| crystal | space group | case | method | specific surface energy [J m⁻²] |
|---|---|---|---|---|
| Ta2C | P-31m | (10-10) surface, 17.1 Å film | DFT (PBEsol) | 3.7 |